Simulation summary

- La1 Rh1 Zr1 [#129], element: Zr: r2SCAN mean screening shift of Zr 3d5/2 0.09 eV